compound  space group  system  functional  remark  result
Cu3Au-type PtCu3  -  -  MS2  doubtful  average vF 4.777 10⁵ m/s
GeSiN2O  Cm  -  GW (G0W0@PBEsol)  -  computed bandgap energy 5.8 eV
ScTi2FeO6  R3  -  MACE-MPA-0 (machine-learned potential)  without LO-TO splitting  highest-frequency Γ mode without LO–TO splitting 521 cm-1
YScTa2O8  P2  [010] axis strained uniaxially by -1%  DFT (PBEsol)  -  unit cell dimension a 4.976 Å; b-axis lattice constant 5.589 Å; lattice parameter c 5.175 Å; volumetric mass density 7.213 g cm⁻³; average nearest-neighbor distance 1.964 Å; minimum distance from Ta to its nearest neighbors 1.888 Å